Calculated properties

formula, functional, result
orthorhombic Zn2SnO4 (101) [spinel (111)]/orthorhombic InGaN2 (100) [wurtzite (11-20)] interface, r2SCAN+rVV10 with HSE06 band edges, Ev(Zn2SnO4) - Ev(InGaN2) -1.50 eV; Ec(Zn2SnO4) - Ec(InGaN2) -0.280 eV
monoclinic V2O5 (001)/trigonal Pd3P2S8 (0001) interface, r2SCAN+rVV10 with HSE06 band edges, Ev(V2O5) - Ev(Pd3P2S8) -1.92 eV; Ec(V2O5) - Ec(Pd3P2S8) -1.61 eV
orthorhombic CaMnO3 (010)/cubic Si (100) interface, r2SCAN+rVV10 with HSE06 band edges, Ev(CaMnO3) - Ev(Si) -1.74 eV; Ec(CaMnO3) - Ec(Si) -0.942 eV
P-1 HfZrO4(101) [baddeleyite (-101)] on P63/mmc BN(0001), r2SCAN+rVV10 with HSE06 band edges, Ev(HfZrO4) - Ev(BN) -1.16 eV; Ec(HfZrO4) - Ec(BN) -1.31 eV